Computed values

| Compound | Case | Method | Remark | Precursor-state adsorption energy before reaction (negative = bound) [eV] | Energy of the separated products relative to the separated reactants [eV] | Reaction energy ΔE, separated reactants → adsorbed products (before desorption) [eV] | Desorption energy E_des (gaseous product) [eV] |
|---|---|---|---|---|---|---|---|
| hydrogen-covered silicon (110) surface | reaction Si3H8(g) + H* → SiH3* + Si2H6(g) (exchange with a surface group; the molecule's Si atom gives one of its own H atoms to the leaving group, and takes the surface's) at a surface Si atom, 1.25 nm² cell | RPBE//r2SCAN+rVV10 | not checked against measurements | 0.22 | 0.12 | 0.25 | -0.13 |